DFT results

1. B in place of one Rh atom 4.5 Å below the stepped Rh(211) surface, B relaxes off the site: RPBE on rescaled rev-vdW-DF2 geometries (remark: the same calculation in rev-vdW-DF2 missed its lab check on pure metals) B-on-Rh defect formation energy E_f (chemical potentials: gas-phase BH₃ − 3/2 H₂ for B, elemental solid for Rh) 0.23 eV
2. As in place of one Mo atom 4.4 Å below the Mo(110) surface: BEEF-vdW on rescaled rev-vdW-DF2 geometries (remark: the same calculation in rev-vdW-DF2 missed its lab check on pure metals) As-on-Mo defect formation energy E_f (chemical potentials: gas-phase AsH₃ − 3/2 H₂ for As, elemental solid for Mo) -0.28 eV
3. I_Ta defect 4.0 Å beneath the Al-terminated (110) surface of Al₃Ta, structural relaxation displaces iodine from the site: r2SCAN+rVV10 on rescaled rev-vdW-DF2 geometries (remark: the same calculation in rev-vdW-DF2 missed its lab check on pure metals; a host atom moved far off its site) incorporation energy of I in place of Ta (I supplied by gaseous HI minus ½ H₂, displaced atom going to crystalline Ta) 5.08 eV
4. As in place of one Si atom 0.6 Å below the Si-terminated hexagonal MoSi2(10-11) surface: RPBE on rescaled rev-vdW-DF2 geometries (remark: the same calculation in rev-vdW-DF2 missed its lab check on pure metals) As-on-Si defect formation energy E_f (chemical potentials: gas-phase AsH₃ − 3/2 H₂ for As, elemental solid for Si) -0.74 eV, ΔE_seg (this site minus the equivalent site at 4.5 Å depth) -1.34 eV